Calculations on Ir<sub>2</sub>RhAl<sub>3</sub> [Cmmm, No. 65] with HSE06 yield a ΔE<sub>f</sub> of -1.23 eV/atom.

Experiment gives HfSi (Pnma) a formation enthalpy of -0.737 eV/atom (298 K, listed as formation energy). With MS-B86bl, we obtain for HfSi (hafnium monosilicide) [Cmcm, No. 63] a ΔE<sub>f</sub> of -0.78 eV/atom.

Calculations on TaWMo<sub>2</sub>C<sub>4</sub> [P3m1, No. 156] with BLYP (remark: doubtful: it includes the strain energy of another functional's geometry) yield a ΔE<sub>f</sub> of -0.22 eV/atom.

Measurements on unstrained NbC (NaCl type, Fm-3m) find a band gap of 0 eV (a metal, no gap). With vdW-DF3-opt1, we obtain for rocksalt niobium monocarbide [Fm-3m, No. 225] (sheared by +3.6% between the [110] and [001] axes) a calculated bandgap of 0.00 eV.

Calculations on K<sub>4</sub>H<sub>2</sub>ClBr [P2/m, No. 10] (pressurized to 6 GPa) with r2SCAN+D3(BJ) yield a lowest zone-centre optic mode frequency (negative when imaginary) of 43.22 cm^-1, an orientationally averaged electronic relative permittivity ε<sub>r</sub>,∞ of 2.703 and a n<sub>avg</sub> (long-wavelength limit, mean over directions) of 1.644.

With rVV10, we obtain for MoZr2Se3Te3 [Cm] (remark: not the ground state) a density of states within about 0.2 eV of the Fermi energy of 0.489 states/eV per atom, a spin polarization near the Fermi level of 38.69 %, a VRH shear modulus G of 17.02 GPa, an E<sub>Hill</sub> of 42.32 GPa, a maximum site-projected spin moment of 1.593 μB and a Poisson's ratio from the Hill-averaged bulk and shear moduli of 0.243.

With PBEsol, we obtain for CaLuNO [Pmma, No. 51] an atomic volume of 15.8 Å³/atom.

Calculations on In<sub>4</sub>NP<sub>2</sub>As [P-4m2, No. 115] with PBEsol (remark: without LO-TO splitting) yield a maximum zone-center phonon frequency (no LO-TO splitting) of 393 cm^-1.